First-principles data

Task: estimate the r2SCAN meta-GGA result for Sr4HgTl3 in No. 139.
Answer: minimum Sr–Hg interatomic distance 3.48 angstrom and minimum Sr–Tl interatomic distance 3.48 angstrom

Task: estimate the r2SCAN+rVV10 result for ZnB12H12 in No. 2.
Answer: E_hull 0.0 meV/atom, cohesive energy of the solid 4.38 eV per atom and ρ 1.52 g/cc

Q: What does r2SCAN+rVV10 give for C7H9N in No. 15?
A: The E_hull is 128 meV/atom, the cohesive energy of the solid is 4.76 eV per atom and the ρ is 1.21 g/cc.

Task: estimate the r2SCAN shifted to the HSE06 gap result for Rb2Sr2NpO6 in No. 12.
Answer: static refractive index n(0) 1.75, high-frequency dielectric constant 3.06, n(589 nm) 1.78, zero-frequency electronic birefringence Δn(0) 0.075, birefringence at a wavelength of 589 nm 0.081 and Abbe's number 38

Task: estimate the r2SCAN meta-GGA result for Pd2CuSn in Pmmn.
Answer: reflectance at a wavelength of 450 nm 41 %, reflectance at a wavelength of 550 nm 47 %, reflectance at a wavelength of 633 nm 54 % and reflectance at a wavelength of 650 nm 56 %

Q: What does r2SCAN meta-GGA give for CaLaON in No. 51?
A: The electron m* (∥ a) is 0.53 m₀, the electron effective mass m_e* along the c direction is 0.78 m₀ and the conduction-band effective mass along b is 0.86 m₀.

Task: estimate the r2SCAN meta-GGA result for MgRh2Ga in No. 123.
Answer: elastic tensor component C11 299 GPa, elastic tensor component C12 102 GPa, elastic tensor component C13 118 GPa, elastic tensor component C33 283 GPa, elastic tensor component C44 97.5 GPa and elastic tensor component C66 82.8 GPa

Task: estimate the r2SCAN meta-GGA result for MnFeNiSi in F-43m.
Answer: magnetic moment 1.2 μB per atom

Task: estimate the r2SCAN meta-GGA result for SrCaCuAu in No. 38.
Answer: spectral width of the indefinite-permittivity range 0.00 eV and mean imaginary part of the interband dielectric function from 800 to 2500 nm 27

Q: What does r2SCAN meta-GGA give for Fe7Ni2 in No. 164?
A: The reflectance at a wavelength of 450 nm is 54 %, the reflectance at a wavelength of 550 nm is 59 %, the reflectance at a wavelength of 633 nm is 62 % and the reflectance at a wavelength of 650 nm is 63 %.

Task: estimate the r2SCAN+rVV10 result for C4H11NO4 in No. 29.
Answer: electron effective mass m_e* along the c direction 4.8 m₀, electron m* (∥ a) 7.7 m₀ and conduction-band effective mass along b 9.1 m₀

Q: What does r2SCAN meta-GGA give for Ca2Mg5P3N2 in No. 139?
A: The minimum Mg–N interatomic distance is 2.06 angstrom, the minimum Ca–N interatomic distance is 2.48 angstrom and the minimum Mg–P interatomic distance is 2.83 angstrom.

Task: estimate the r2SCAN meta-GGA result for Ce2PuN2Te2 in No. 12.
Answer: V/N 24 A^3/atom

Task: estimate the r2SCAN meta-GGA result for La2Pd4GaP3 in No. 115.
Answer: real relative permittivity (n² − k²) at 633 nm -1.3 and imaginary part of the dielectric constant at a wavelength of 633 nm 13

Task: estimate the r2SCAN meta-GGA result for Mn in No. 12.
Answer: plasma frequency 4.50 eV, rms band velocity at the Fermi level 4.17 ×10⁵ m/s, interconnect figure of merit ρλ 10.9 ×10⁻¹⁶ Ω m², lowest Drude plasma frequency 2.10 eV, Drude plasma energy (maximum over directions) 5.51 eV and ρλ along the most favorable axis 7.96 ×10⁻¹⁶ Ω m²

Task: estimate the r2SCAN+U+rVV10 result for CsAgCuCl4 in No. 11.
Answer: magnetic moment 0.0 μB per atom